Crystal; Theory; Conduction band discontinuity ΔE_c (positive if higher in the second layer) [eV]; Valence band discontinuity ΔE_v (positive if higher in the first layer) [eV]; Calculated energy gap of the first layer [eV]; Calculated energy gap of the second layer [eV]
Si₀.₃₇₅Ge₀.₆₂₅/Ge₀.₉₀₆₂₅Sn₀.₀₉₃₇₅ heterostructure, strained to Ge (001); HSE06+SOC; 0.160; -0.420; 0.719; 0.459
Si₀.₀₆₂₅Ge₀.₉₃₇₅/Si₀.₂₁₈₇₅Ge₀.₇₈₁₂₅ heterostructure, strained to Ge (001); HSE06+SOC; -0.042; 0.094; 0.760; 0.813
Hg0.6875Mg0.3125Se/MgS0.625Te0.375 on CdS0.125Se0.875(110); HSE06+SOC; 1.732; -0.032; 0.718; 2.417
In₀.₁₂₅Ga₀.₈₇₅As/In₀.₃₇₅Ga₀.₆₂₅P heterostructure, strained to AlAs₀.₅₆₂₅P₀.₄₃₇₅ (001); HSE06+SOC; 0.355; 0.577; 1.144; 2.077